| compound | theory | work of separation [J/m²] | shortest distance across [Å] | interface dipole [eV] |
|---|---|---|---|---|
| C2/m HgCdO2(100) on I4/mcm RbN3(100) | r2SCAN+rVV10 | 0.48 | 2.43 | 0.50 |